The metal atom (of those within 4 Å) whose 1s level changes most at an O vacancy (charge +2) in amorphous Ga-Zn mixed oxide with a molar Ga-to-Zn ratio of 1:1 was studied in HSE06 on r2SCAN geometries (remark: such values missed their lab check; a learned potential made the glass; most sites include a lasting rearrangement of the glass), where its size of the quadrupole coupling C_Q of ⁶⁷Zn (mean over 27 sites where that is Zn) equals 33.3 MHz, its size of the quadrupole coupling C_Q of ⁶⁷Zn (lowest of 27 sites where that is Zn) equals 9.7 MHz, its size of the quadrupole coupling C_Q of ⁶⁷Zn (highest of 27 sites where that is Zn) equals 56.4 MHz, its scatter (1σ) of the size of the quadrupole coupling C_Q of ⁶⁷Zn (over 27 sites where that is Zn) equals 14.3 MHz, its size of the quadrupole coupling C_Q of ⁶⁷Zn (mean over the 7 sites where it's bonded to 3 O) equals 52.7 MHz and its size of the quadrupole coupling C_Q of ⁶⁷Zn (mean over the 20 sites where it's bonded to 4 O) equals 26.6 MHz.
The nearest metal to an H on metal at an O vacancy holding one H (charge -1; with two electrons trapped on metals) in amorphous In-Zn oxide (In:Zn = 1:1) was studied in HSE06 on r2SCAN geometries (remark: such values missed their lab check; a learned potential made the glass; most sites may ionize in a larger cell; some sites aren't minima in HSE06; most sites are probably less stable than at charge +1), where its size of the quadrupole coupling C_Q of ⁶⁷Zn (mean over 12 sites where that is Zn) equals 23.1 MHz, its size of the quadrupole coupling C_Q of ⁶⁷Zn (lowest of 12 sites where that is Zn) equals 8.6 MHz, its size of the quadrupole coupling C_Q of ⁶⁷Zn (highest of 12 sites where that is Zn) equals 55.3 MHz and its scatter (1σ) of the size of the quadrupole coupling C_Q of ⁶⁷Zn (over 12 sites where that is Zn) equals 13.4 MHz.
Within DFT (r2SCAN), the metal atom (of those within 4 Å) whose 1s level changes most at interstitial H (charge +1) in amorphous mixed oxide of indium, gallium and zinc in the atomic proportions 2:1:2 (remark: such values missed their lab check; a learned potential made the glass; some sites aren't minima in HSE06; some sites include a lasting rearrangement of the glass) is found to have a size of the quadrupole coupling C_Q of ⁶⁷Zn (mean over 14 sites where that is Zn) of 21.8 MHz, a size of the quadrupole coupling C_Q of ⁶⁷Zn (lowest of 14 sites where that is Zn) of 11.7 MHz, a size of the quadrupole coupling C_Q of ⁶⁷Zn (highest of 14 sites where that is Zn) of 30.9 MHz and a scatter (1σ) of the size of the quadrupole coupling C_Q of ⁶⁷Zn (over 14 sites where that is Zn) of 5.7 MHz.
The metal atom (of those within 4 Å) whose 1s level changes most at an O vacancy (charge +2) in low-density amorphous InGaZnO₄ (5.24 g/cm³) was studied in DFT (r2SCAN) (remark: such values missed their lab check; a learned potential made the glass; some sites aren't minima in HSE06; most sites include a lasting rearrangement of the glass), where its size of the quadrupole coupling C_Q of ⁶⁷Zn (mean over 21 sites where that is Zn) equals 41.0 MHz, its size of the quadrupole coupling C_Q of ⁶⁷Zn (lowest of 21 sites where that is Zn) equals 13.3 MHz, its size of the quadrupole coupling C_Q of ⁶⁷Zn (highest of 21 sites where that is Zn) equals 57.5 MHz, its scatter (1σ) of the size of the quadrupole coupling C_Q of ⁶⁷Zn (over 21 sites where that is Zn) equals 14.2 MHz and its size of the quadrupole coupling C_Q of ⁶⁷Zn (mean over the 12 sites where it's bonded to 3 O) equals 51.2 MHz.
Within HSE06 on r2SCAN geometries, the nearest metal to an H on metal at interstitial H (charge -1) in amorphous mixed oxide of indium, gallium and zinc in the atomic proportions 5:1:6 (remark: such values missed their lab check; a learned potential made the glass; some sites include a lasting rearrangement of the glass; most sites probably have a lower form) is found to have a size of the quadrupole coupling C_Q of ⁶⁷Zn (mean over 18 sites where that is Zn) of 20.5 MHz, a size of the quadrupole coupling C_Q of ⁶⁷Zn (lowest of 18 sites where that is Zn) of 9.4 MHz, a size of the quadrupole coupling C_Q of ⁶⁷Zn (highest of 18 sites where that is Zn) of 30.2 MHz, a scatter (1σ) of the size of the quadrupole coupling C_Q of ⁶⁷Zn (over 18 sites where that is Zn) of 6.7 MHz, a size of the quadrupole coupling C_Q of ⁶⁷Zn (mean over the 14 sites where it's bonded to 3 O and 1 H) of 21.3 MHz and a size of the quadrupole coupling C_Q of ⁶⁷Zn (mean over the 4 sites where it's bonded to 4 O and 1 H) of 17.5 MHz.
Within DFT (r2SCAN), the nearest metal to an H on metal at interstitial H (charge -1) in amorphous mixed oxide of indium, gallium and zinc in the atomic proportions 1:1:4 (remark: such values missed their lab check; a learned potential made the glass; some sites include a lasting rearrangement of the glass; most sites probably have a lower form) is found to have a size of the quadrupole coupling C_Q of ⁶⁷Zn (mean over 17 sites where that is Zn) of 19.6 MHz, a size of the quadrupole coupling C_Q of ⁶⁷Zn (lowest of 17 sites where that is Zn) of 5.6 MHz, a size of the quadrupole coupling C_Q of ⁶⁷Zn (highest of 17 sites where that is Zn) of 36.1 MHz, a scatter (1σ) of the size of the quadrupole coupling C_Q of ⁶⁷Zn (over 17 sites where that is Zn) of 8.0 MHz, a size of the quadrupole coupling C_Q of ⁶⁷Zn (mean over the 14 sites where it's bonded to 3 O and 1 H) of 19.8 MHz and a size of the quadrupole coupling C_Q of ⁶⁷Zn (mean over the 3 sites where it's bonded to 4 O and 1 H) of 18.6 MHz.
Within LAK on r2SCAN geometries, the metal atom (of those within 4 Å) whose 1s level changes most at interstitial H (charge +1) in amorphous mixed oxide of indium, gallium and zinc in the atomic proportions 2:1:1 (remark: such values missed their lab check; a learned potential made the glass; some sites aren't minima in HSE06; some sites include a lasting rearrangement of the glass) is found to have a size of the quadrupole coupling C_Q of ⁶⁷Zn (mean over 7 sites where that is Zn) of 32.2 MHz, a size of the quadrupole coupling C_Q of ⁶⁷Zn (lowest of 7 sites where that is Zn) of 9.2 MHz, a size of the quadrupole coupling C_Q of ⁶⁷Zn (highest of 7 sites where that is Zn) of 52.3 MHz and a scatter (1σ) of the size of the quadrupole coupling C_Q of ⁶⁷Zn (over 7 sites where that is Zn) of 17.4 MHz.
The metal atom (of those within 4 Å) whose 1s level changes most at interstitial H (charge +1) in amorphous mixed oxide of indium, gallium and zinc in the atomic proportions 1:3:6 was studied in DFT (r2SCAN) (remark: such values missed their lab check; a learned potential made the glass; some sites aren't minima in HSE06; some sites include a lasting rearrangement of the glass), where its size of the quadrupole coupling C_Q of ⁶⁷Zn (mean over 22 sites where that is Zn) equals 29.9 MHz, its size of the quadrupole coupling C_Q of ⁶⁷Zn (lowest of 22 sites where that is Zn) equals 2.5 MHz, its size of the quadrupole coupling C_Q of ⁶⁷Zn (highest of 22 sites where that is Zn) equals 55.1 MHz, its scatter (1σ) of the size of the quadrupole coupling C_Q of ⁶⁷Zn (over 22 sites where that is Zn) equals 14.4 MHz, its size of the quadrupole coupling C_Q of ⁶⁷Zn (mean over the 4 sites where it's bonded to 3 O) equals 53.9 MHz and its size of the quadrupole coupling C_Q of ⁶⁷Zn (mean over the 15 sites where it's bonded to 4 O) equals 26.4 MHz.